[r2SCAN+rVV10] T-phase (P42/nmc) Hf0.5Zr0.5O2 (101) film with 6 layers of metal ions and vacuum on both sides, indexed on a 3.6 × 3.6 × 5.2 Å cell, Hf and Zr in alternate planes, bare, doped with 1 Ti for Hf per 45 Å² cell, dopants in the outermost cation layer (remark: not checked against measurements; the doped film is only metastable): mean effective coordination number (ECoN) of Ti = 4.8, mean titanium bond length ⟨d⟩ = 1.917 Å, ⟨q_Bader⟩ of Ti = 2.30 e, mean bond-vector change far from the dopant atoms = 0.02 Å
[LAK on r2SCAN geometries] reduced-density amorphous InGaZnO4 (ρ = 5.24 g cm⁻³), Zn atom (neighbours O at 1.97, 2.00 and 2.03 Å; H at 1.66 Å; nearest metal Zn at 2.80 Å; 1.66 Å from the defect) at interstitial H (charge -1; as H on metal; nearest metals Zn at 1.7 Å, Zn at 1.8 Å, Ga at 3.3 Å, In at 3.5 Å and In at 3.6 Å) (remark: such values missed their lab check; a learned potential made the glass; usually not the lowest form at this charge; includes a lasting rearrangement of the glass): C_Q (e²qQ/h) of ⁶⁷Zn = -13.0 MHz, asymmetry parameter of the nuclear quadrupole interaction = 0.23
[RPBE] substitutional Ti on the Ni site at the Σ3 (111)[1-10] symmetric tilt grain boundary of CsCl-type NiAl, one solute atom per 0.57 nm² (remark: not checked against measurements): minimum segregation energy over all sites, relative to a substitutional site in bulk NiAl (negative if bound) = -0.66 eV
[HSE06 on r2SCAN geometries] amorphous Ga2O3, Ga atom (bonded to 4 O; 3.84 Å from the defect) at an O vacancy (charge 0; the missing O was bonded to 3 Ga; nearest metals Ga at 1.5 Å, Ga at 1.7 Å, Ga at 2.0 Å, Ga at 2.8 Å and Ga at 3.1 Å) (remark: such values missed their lab check; a learned potential made the glass): ⁷¹Ga NMR quadrupolar coupling parameter C_Q = 3.2 MHz
[r2SCAN+rVV10//rev-vdW-DF2] ring opening of adsorbed cyclo[C(CH3)(O)CHCHCHCH] to CH3C(O)CHCHCHCH* on Rh(211) (remark: not checked against measurements; the slab's lower magnetic state isn't used): ΔE_rxn (species adsorbed separately) = -0.43 eV
[transition-state theory on rev-vdW-DF2//r2SCAN+rVV10] clean W(110) surface, reaction [C4H3N]H* + Hf(NMe2)4 → [C4H3N]Hf(NMe2)3* + HNMe2 (Hf(NMe2)4 = tetrakis(dimethylamido)hafnium) at a full inhibitor layer of pyrrole (bound by pyrrole → C4H4N* + ½ H2; 4.7 per nm²), 1.48 nm² cell, gas at 10 Pa (remark: not checked against measurements; an unconfirmed saddle; with estimated vibrations): log10 of the net turnover frequency in s⁻¹ at 150 °C, neglecting competing reactions = -9.9, log10 of the net turnover frequency in s⁻¹ at 250 °C, neglecting competing reactions = -9.3, log10 of the net turnover frequency in s⁻¹ at 350 °C, neglecting competing reactions = -8.9
[CCSD(T)//ωB97X-D3(BJ)] gas-phase DEA reaction MoCl2Br2 + e⁻ → MoClBr2 + Cl⁻ (remark: not checked against measurements; some of this molecule's thresholds have a large triples correction): reaction threshold energy from thermochemistry at 0 K = -0.14 eV
[r2SCAN+rVV10//rev-vdW-DF2] reaction Si3H8* → SiH3SiH2* + SiH3* on Si-terminated C54-TiSi2(111) precovered with 10.3 Cl per nm², 1.36 nm² cell (remark: not checked against measurements; the surface itself rearranges; the layer rearranges into a lower form than its reference; an adsorbed state may be short-lived; it may split as it lands; the layer rearranges into a higher form than its reference, and a lower one may exist; the layer has a lower arrangement that the search missed; may include a further rebuilding of the surface): ΔE_rxn (species adsorbed separately) = 0.23 eV
[r²SCAN] cubic zinc-blende (F-43m) AlN with 6.25% O on the anion sublattice and compensating cation vacancies on 2.08% of cation sites, stress-free, Al47N45O3 cell (remark: not checked against measurements): lattice constant a = 4.367 Å
[GGA-PBEsol] Ti-substituted Hf0.5Zr0.5O2 with the tetragonal P42/nmc structure and an Ti cation fraction of 3.12%, stress-free, one quasi-random Zr16Hf15TiO64 cell (remark: the same calculation in r2SCAN+rVV10 missed its lab check; functionals disagree widely): mean static k value at fixed strain = 61.1, smallest principal component of the clamped static dielectric tensor = 19.5, intermediate principal value of the clamped static dielectric tensor = 80.5, highest principal component of the static clamped-strain permittivity = 83.3
[PBEsol on r2SCAN+rVV10 geometries] Pca2_1 HfO2 (011) slab in vacuum (8 cation layers), polar axis c, with 1 HCl taken up on each face per 37 Å² cell (remark: not checked against measurements): bulk energy difference ΔE, parent phase minus monoclinic (P21/c) phase = 60.0 meV per cation
[RPBE//rev-vdW-DF2] HF adsorbed on Si-terminated TaSi2(10-12) (remark: the same calculation in rev-vdW-DF2 missed its lab check on binding energies): free energy of adsorption with harmonic vibrational contributions at 200 °C and 10 Pa = 0.85 eV, free energy of adsorption with harmonic vibrational contributions at 300 °C and 10 Pa = 1.03 eV, free energy of adsorption with harmonic vibrational contributions at 400 °C and 10 Pa = 1.21 eV
[rev-vdW-DF2//r2SCAN+rVV10] amorphous SiO2 with 4.1 OH per 100 Å² of surface, reaction [C2H3O2]* + Ta(NMe2)5 → NMe2* + [C2H3O2]Ta(NMe2)4 (Ta(NMe2)5 = pentakis(dimethylamido)tantalum) at a full inhibitor layer of acetic acid (bound by AcOH + OH* → C2H3O2* + H2O; 3.4 per nm²), less one molecule per cell,, 1.45 nm² cell (remark: not checked against measurements; one patch of a glass that a learned potential made; the slab has a lower form): energy of the adsorbed products relative to the separated reactants = -0.75 eV
[RPBE//r2SCAN+rVV10] Ir(111) with 3.9 O per nm² on its terrace, etch step *IrO + *O → IrO2(g) (the Ir is an adatom, and takes O from the terrace), 1.02 nm² cell (remark: not checked against measurements): ΔEr for forming the adsorbed products, before they desorb = 0.25 eV
[HISS] wurtzite GaN in No. 186, Cu replacing Ga, net spin 2 μB at charge 0 and 1 μB at charge -1 (remark: such values missed their lab check): vertical emission energy for recombination of a conduction band electron with the defect in charge state 0 = 2.20 eV, vertical photoionization energy for electron emission from charge state -1 = 3.46 eV, photon energy of vertical emission on hole capture at charge -1, if radiative = 0.60 eV, Franck-Condon photoionization energy for hole release from charge 0 = 1.86 eV
[rev-vdW-DF2] Cr_i (intralayer) in free-standing monolayer 2H-WSe2: most stable charge state for EF at midgap = 0.00 e
[rev-vdW-DF2//r2SCAN+rVV10] initially bare Ge(100), with buckled dimers (p(2×2)), after adsorbing 9.4 Br per nm², reaction 1/2 Br2(g) → Br(surface), 1.28 nm² cell (remark: r2SCAN+rVV10 missed its lab check on metals; a rebuilt layer, which a real surface needn't reach): ΔEr averaged over coverage from 0 to this value = -1.40 eV, average reaction energy from 7.8 per nm² to this coverage = -0.96 eV
[ωB97M-V/C-PCM//B3LYP-D4] cleavage of the Si–Ge bond by HF in water for the Si(GeH3)F2-GeH3 cluster model of SiGe, 3 further explicit waters, etchant at 1 mol/L, associative path (remark: this method missed its lab check): ΔG of the reactant complex vs. separated reactants (25 °C) = 25.9 kJ mol⁻¹, Gibbs free energy of the first transition state (Si-F bond formation and H transfer) relative to the separated reactants at 25 °C = 35.7 kJ mol⁻¹, free energy of intermediate 1 (adduct) at 25 °C with respect to the separated reactants = 28.4 kJ mol⁻¹, free energy of the second transition state (Si–Ge bond breaking) relative to the isolated reactants at 25 °C = 76.2 kJ mol⁻¹, ΔG(IM2) relative to isolated reactants (bond cleaved, new group on central atom, T = 25 °C) = 67.8 kJ mol⁻¹, G(product complex) − G(separated reactants) at 25 °C = -64.7 kJ mol⁻¹
[ωB97M-V//ωB97X-D3(BJ)] the gas-phase dissociative ionization e⁻ + C2F6 → CF3⁺ + CF3 + 2 e⁻, parent molecule: hexafluoroethane: reaction threshold energy from thermochemistry at 0 K = 13.13 eV
[r2SCAN+rVV10] polar orthorhombic (Pca21) ZrO2 with Si on 6.25% of the cation sites, stress-free, one quasi-random Zr30Si2O64 cell, uniform polarization reversal with oxygen crossing the cation planes, through Pbcm (remark: this method missed its lab check; real films switch at far lower fields): Ec,int from the path's maximum slope, forward direction = 18.9 MV/cm, Ec (intrinsic, max. path slope, backward) = 18.9 MV/cm
[RPBE ΔSCF on r2SCAN+rVV10 geometries] bare Ru(0001), C atom (in CH3; bonded to 3 H, and to 3 Ru of the surface) of reacted SiMe3(OEt) (split into C4H11OSi (on Ru) and CH3 (on Ru)), coverage 0.99 per nm² (remark: its lab check passed, but had no case like this; other products may be lower): C 1s binding energy (referenced to the Fermi level, calibrated to one measured line) = 284.14 eV
[r2SCAN+rVV10] bare Cu(111), RuO4 adsorbed on a full inhibitor layer of acetylacetone (enol) (bound by Hacac → C5H7O2* + ½ H2; 2.7 per nm²), less one molecule per cell,, 1.48 nm² cell (remark: not checked against measurements; the inhibitors move aside, over an unknown barrier): molecular E_ads, negative for exothermic adsorption = -4.04 eV
[a mean-field microkinetic model on RPBE//rev-vdW-DF2 (worse than guessing on published processes)] thermal ALD of RuSi on Ru/Si-terminated CsCl-type RuSi(110) from Ru(CO)5, then SiCl4, then H2, doses: 10 Pa for 2 s then 100 Pa for 10 s then 100 Pa for 10 s, with 5 s purges (remark: this model missed its lab check; growth from the precursor alone may be false; the model has no sink for the precursor's carbon, so any that stays limits growth; unlimited, CVD-like growth from an endless supply of gas, off the film's composition): net areal density of Ru atoms added per cycle at 100 °C = 3.8 atoms/nm², net areal density of Si atoms added per cycle at 100 °C = 0.00 atoms/nm², net areal density of Ru atoms added per cycle at 200 °C = 170 atoms/nm², net areal density of Si atoms added per cycle at 200 °C = 0.00 atoms/nm², net areal density of Ru atoms added per cycle at 300 °C = 1300 atoms/nm², net areal density of Si atoms added per cycle at 300 °C = 0.00 atoms/nm²
[ωB97M-V//ωB97X-D3(BJ)] gaseous TeOF2, name: difluorooxotellurium: Te 5p character of the excess-electron orbital in the relaxed anion = 62 %, O 2p character of the excess-electron orbital in the relaxed anion = 27 %, F 2p character of the excess-electron orbital in the relaxed anion = 9 %, root-mean-square radius of the excess electron's orbital at the optimized anion geometry = 1.7 Å